Calculated properties

La2O2(CN2) in P63/mmc was studied in DFT (r2SCAN), where its magnitude of e²qQ/h at the N site equals 0.659 MHz and its frequency of the uppermost N NQR line equals 0.494 MHz.

RbMnCr2O8 in P-1 was studied in r2SCAN+U, where its magnitude of e²qQ/h at the Mn site equals 22.6 MHz, its frequency of the uppermost Mn NQR line equals 6.76 MHz, its electric field gradient (EFG) Vzz at chromium nuclei equals -1.18 ×10²¹ V/m², its asymmetry parameter of the electric field gradient at Cr equals 0.58, its magnitude of e²qQ/h at the Cr site equals 4.28 MHz and its frequency of the uppermost Cr NQR line equals 2.26 MHz.

PtCrTaO6 in P42nm was studied in r2SCAN+U, where its magnitude of e²qQ/h at the Ta site equals 1053 MHz and its frequency of the uppermost Ta NQR line equals 213 MHz.

K2Ni(CO3)2·4H2O in P21/c was studied in r2SCAN+U+rVV10, where its magnitude of e²qQ/h at the Ni site equals 4.61 MHz, its frequency of the uppermost Ni NQR line equals 2.49 MHz, its electric field gradient (EFG) Vzz at carbon nuclei equals 2.97 ×10²¹ V/m² and its asymmetry parameter of the electric field gradient at C equals 0.10.

BaPdCuIn in R3m was studied in DFT (r2SCAN), where its magnitude of e²qQ/h at the Pd site equals 178 MHz, its frequency of the uppermost Pd NQR line equals 53.3 MHz, its electric field gradient (EFG) Vzz at copper nuclei equals 6.70 ×10²¹ V/m², its asymmetry parameter of the electric field gradient at Cu equals 0.00, its magnitude of e²qQ/h at the Cu site equals 35.7 MHz and its frequency of the uppermost Cu NQR line equals 17.8 MHz.

Within DFT (r2SCAN), Ta4AlB in P4/mcc is found to have a magnitude of e²qQ/h at the Al site of 2.94 MHz, a frequency of the uppermost Al NQR line of 0.883 MHz, an electric field gradient (EFG) Vzz at boron nuclei of 1.13 ×10²¹ V/m², an asymmetry parameter of the electric field gradient at B of 0.00, a magnitude of e²qQ/h at the B site of 1.11 MHz and a frequency of the uppermost B NQR line of 0.554 MHz.

Sc2MgPd4Al in R-3m was studied in DFT (r2SCAN), where its magnitude of e²qQ/h at the Mg site equals 0.611 MHz, its frequency of the uppermost Mg NQR line equals 0.183 MHz, its electric field gradient (EFG) Vzz at aluminum nuclei equals -0.15 ×10²¹ V/m², its asymmetry parameter of the electric field gradient at Al equals 0.00, its magnitude of e²qQ/h at the Al site equals 0.530 MHz and its frequency of the uppermost Al NQR line equals 0.159 MHz.

Within DFT (r2SCAN), Ca2PdAl7 in P-4m2 is found to have a magnitude of e²qQ/h at the Pd site of 50.9 MHz and a frequency of the uppermost Pd NQR line of 15.3 MHz.